* Mg$_{2}$Sn$_{2}$SbP$_{3}$ (C2): r2SCAN+rVV10 magnetic moment 0.00 μB/atom
* Zn$_{2}$PI (I$\bar{4}$2d): DFT (r2SCAN) magnetic moment 0.00 μB/atom
* La$_{2}$ON (R$\bar{3}$m): DFT (r2SCAN) magnetic moment 0.00 μB/atom
* Nd$_{3}$Mg$_{4}$Ge (I4/mcm): DFT (r2SCAN) (remark: 4f moments left out; the magnetic order is undecided) magnetic moment 0.16 μB/atom